Computed values

optB88-vdW//r²SCAN+rVV10 gives the reaction O-H* + MoO2Cl2 → O-MoO2Cl* + HCl at a full inhibitor layer of octylphosphonic acid (bound by OctPO3H2 + OH* → PC8H18O3* + H2O; 4.1 per nm²), less one molecule per cell, on amorphous SiO2 with 4.1 OH/nm² (1.45 nm² surface unit cell) (remark: not checked against measurements; one patch of a glass that a learned potential made; the reference layer relaxed to a lower form; the slab has a lower form) a final-state energy with products adsorbed, relative to reactants at infinite separation of -0.43 eV. r²SCAN+rVV10 predicts that the reaction ZnEt2 → ZnEt* + Et* (ZnEt2 = diethylzinc) at a full inhibitor layer of aniline (bound by aniline → C6H6N* + ½ H2; 4.5 per nm²), less one molecule per cell, on pristine TiN(100) (1.78 nm² surface unit cell) has a d_TS(Zn–C), reacting atoms of 2.16 angstrom, a d_TS(Zn–N), reacting atoms of 3.61 angstrom and a d_TS(C–Ti), reacting atoms of 2.44 angstrom. transition-state theory on optB88-vdW//r²SCAN+rVV10 predicts that the reaction HfCl4 → HfCl3* + Cl* at a full inhibitor layer of diethyl disulfide (bound by Et2S2 → 2 C2H5S*; 2.7 per nm²), less one molecule per cell, on clean Cu(111) (A = 1.48 nm², P = 10 Pa) (remark: not checked against measurements; the inhibitors move aside, over an unknown barrier; the product can fall back, so it assumes a further step that takes 1 s; the reference layer relaxed to a lower form; with estimated vibrations) has a base-10 logarithm of the per-site net rate in s⁻¹ at 150 °C, assuming no competing reactions of -2.0, a base-10 logarithm of the per-site net rate in s⁻¹ at 250 °C, assuming no competing reactions of -1.4 and a base-10 logarithm of the per-site net rate in s⁻¹ at 350 °C, assuming no competing reactions of -1.1. RPBE//r²SCAN+rVV10 predicts that the reaction C8H17S* → C8H17* + S* at a full inhibitor layer of 1-octanethiol (bound by OctSH → C8H17S* + ½ H2; 5.7 per nm²) on clean Ru(0001) (1.57 nm² surface unit cell) (remark: r2SCAN+rVV10 missed its lab check on layers' densities and losses) has an activation barrier of 0.85 eV.